Computed values

| Compound | Space group | Case | Functional | Remark | Result |
|---|---|---|---|---|---|
| Si-C scission of SiF₃-CH₂NH₂ by F⁻ in water, modelling a low-k film before or after plasma exposure | - | 3 further explicit waters, etchant at 1 mol/L, associative path | r2SCAN-D4/SMD//B3LYP-D4 | this method missed its lab check | Gibbs free energy of association of the separated reactants into the reactant complex at 25 °C 30.1 kJ/mol; relative Gibbs energy of intermediate 1 (adduct, 25 °C, separated reactants = 0) -50.9 kJ/mol; ΔG of TS2 vs. separated reactants (Si–F formation, 25 °C) -19.5 kJ/mol; ΔG of the second intermediate vs. separated reactants (adduct, 25 °C) -43.5 kJ/mol; Gibbs energy of the third transition state relative to the separated reactants (Si-C breaks and 3 H transfers, 25 °C) 57.1 kJ/mol; relative free energy of the product complex (PC) at 25 °C, with the sum of the isolated reactants set to zero -139.1 kJ/mol |
| GaAl7N8 | Cm | interstitial Mn, an ordered alloy | HSE | a lower state may be missing; less sure for a partly filled d or f shell; the host's gap may be too narrow; this method missed its lab check | (2+/3+) thermodynamic transition level above the valence band edge 0.51 eV; (2+/3+) thermodynamic transition level below the conduction band edge 4.72 eV; (+/2+) thermodynamic transition level above the valence band edge 2.68 eV; (+/2+) thermodynamic transition level below the conduction band edge 2.55 eV; (0/+) thermodynamic transition level above the valence band edge 4.10 eV; (0/+) thermodynamic transition level below the conduction band edge 1.13 eV |
| wurtzite aluminum nitride | P6₃mc | complex formed by a Ge substitutional on Al and an Y substitutional on Al (GeAl–YAl), charge 0, spin 1/2, about C1 symmetry, nucleus: Ge with 4 N at 1.91 to 1.96 Å, part of the defect and with the most spin | PBEsol on HSE06 geometries | this charge is never the stable one; the sign means little, as η is near 1 | nuclear quadrupole coupling constant C_Q of ⁷³Ge 16.2 MHz |
| N on O's site near the interface of amorphous Al2O3 on amorphous In3GaZn2O8 | - | 5.3 Å into the amorphous Al2O3 from interface 1, at a site bonded to 4 Al | HSE | one site in one model; shallow levels aren't counted | preferred charge state for a Fermi level at the valence band top of amorphous In₃GaZn₂O₈ 1 e; most stable charge state when E_F lies at the CBM of a-In₃GaZn₂O₈ -1 e |
| a free-standing (10-10) film of 6 cation layers cut from wurtzite (P63mc) GaN | - | 2×1 cell, bare, doped with 1 Al for Ga per 33 Å² cell, dopants in the second cation layer | PBEsol on r2SCAN+rVV10 geometries | not checked against measurements | solution energy (taking up wurtzite AlN and giving off wurtzite GaN) 0.041 eV per Al; change in E_vac(dopant side) − E_vac(far side) due to doping -0.02 eV |
| a shorted capacitor of polar (Pca21) Hf0.5Zr0.5O2 (111) between Pt(111) electrodes | - | 6 cation planes thick, ordered alloy, fcc Pt strained to fit the film, abrupt single-domain model, polarization counted from cubic fluorite, with Y in place of all the outermost cations and 1/2 O removed for each outermost cation at its top interface, polarized away from the top interface | r2SCAN+rVV10 | the same calculation in HSE06 missed its lab check | conduction-band offset from the electrode Fermi level (P away from the interface) 3.38 eV; Φ_n (P pointing toward the interface) 2.42 eV; hole Schottky barrier height with polarization pointing away from the interface 1.19 eV; hole Schottky barrier height with polarization pointing toward the interface 2.15 eV |
| near-interface V_O for SiO₂ on the polar c-plane faces of 4H-SiC | - | 5.2 Å into the amorphous SiO2 from interface 1, the Si face, (0001), of 4H-SiC against SiO2, total charge 0, reaction: Si-Si + NH3 → Si-NH2 + H-Si | HSE | one path at one site in one model; an end point may not be fully relaxed; the path dips below its start; the reactants have a lower arrangement; not checked against measurements | forward activation energy 0.73 eV; reaction energy (negative = exothermic) -1.57 eV |
| MFM capacitor at V = 0 (film: Pca21 Hf₀.₅Zr₀.₅O₂ (001), both electrodes: W (110)) | - | 8 cation planes thick, ordered alloy, bcc W strained to fit the film, abrupt single-domain model, polarization counted from cubic fluorite, with Pt in place of the metal of the electrode's first plane at its top interface, polarized toward the top interface | RPBE on r2SCAN+rVV10 geometries | not checked against measurements; an electrode reconstructed | E_⊥ in the film (normal to the film plane, negative if opposing P) 7.6 MV/cm |
| beta-gallia | - | Ni substitutional on Ga (NiGa), octahedral Ga site, charge +1, no free-carrier scattering, 1e20 defects/cm³, axes b < c < a | PBEsol (partly with r2SCAN force constants) + T-matrix and Boltzmann transport | the same calculation in r2SCAN missed its lab check on dopants that give free carriers; the defect's scattering is probably a little low; the change in the bonds probably reaches beyond the atoms calculated | lattice thermal conductivity κ_lat in the [100] direction at room temperature 12.0 W m⁻¹ K⁻¹; phonon thermal conductivity in the b direction at room temperature 19.8 W m⁻¹ K⁻¹; lattice thermal conductivity perpendicular to the ab plane at room temperature 15.7 W m⁻¹ K⁻¹ |
| zirconium orthosilicate | I4₁/amd | Zr-site vacancy (VZr), net spin 1 μB at charge -1 and 0 μB at charge -2 | DD-r2SCAN | one charge is never the lowest (negative U) | (2−/−) thermodynamic transition level above the valence band edge 2.25 eV; (2−/−) thermodynamic transition level below the conduction band edge 5.43 eV |
| tantalum monocarbide | Fm3̄m | K dissolved, rich limits set by the pure elements or spontaneous vacancies, ignoring other compounds | r²SCAN | this method missed its lab check | equilibrium E_a for Ta-vacancy-assisted diffusion from the ground-state site, Ta-rich 7.98 eV; Q (V_Ta mechanism, equilibrium, C-rich, from the most stable site) 7.35 eV |
| CH₂CH₂I on (CH₃)₃CN-precovered Mo(110) (2.9 (CH₃)₃CN/nm²) | - | 1.75 nm² cell | optB88-vdW//rev-vdW-DF2 | the same calculation in rev-vdW-DF2 missed its lab check on clean surfaces; an adsorbed state may be short-lived | formation energy w.r.t. CH₄(g) + HI(g) + H₂(g) 0.73 eV |
| zinc-blende ZnS | - | complex formed by a Cl substitutional on S and a Na substitutional on Zn (ClS–NaZn), charge 0, atom: Cl with 3 Zn at 2.50 Å and 1 Na at 2.55 Å, part of the defect | PBEsol ΔSCF on r2SCAN geometries | such values missed their lab check, which had only other elements | Cl 2p XPS chemical shift vs. Cl on the S site (q = +1) -0.38 eV |
| single F-for-O substitution in an amorphous oxide with cation composition In:Ga:Zn = 1:3:2 | - | at an O site originally bonded to Ga at 1.85 Å, In at 2.09 Å, In at 2.09 Å | DD-PBE0 | a learned potential made the glass; not checked against measurements; one site in one model | Fermi level, counted upwards from the conduction band minimum, at which the ion takes two electrons and parts into a neutral O vacancy and a distant ion (charge +1) -0.22 eV |
| the aqueous cleavage of the Si-Ge bond of SiH2(GeH3)-GeH3 (a cluster model of SiGe) by HF2⁻ | - | 1 further explicit water, etchant at 1 mol/L, associative path | ωB97M-V/C-PCM//B3LYP-D4 | this method missed its lab check; with so few waters the separated reactants lie too high, so the etchant seems too reactive | Gibbs free energy of association of the separated reactants into the reactant complex at 25 °C 38.3 kJ/mol; ΔG of TS1 for Si-F bond formation at 25 °C with respect to the separate reactants 64.0 kJ/mol; G_rel of the intermediate (adduct, 25 °C, separated reactants as reference) 47.3 kJ/mol; free energy at 25 °C of the transition state TS2 for Si–Ge cleavage with 2-fold H transfer relative to the reactants at infinite separation 95.6 kJ/mol; relative free energy of the product complex (PC) at 25 °C, with the sum of the isolated reactants set to zero -53.8 kJ/mol |
| initially bare ZrN(100), after replacing 1.2 N per nm² by 2 O each | - | 0.84 nm² cell | r2SCAN+rVV10 | from a provisional projection | mean ICOHP per O–Zr bond, added O with 5 Zr neighbours -2.72 eV; ICOBI bond index of the O–Zr bonds, averaged over added O with Zr coordination number 5 0.34 |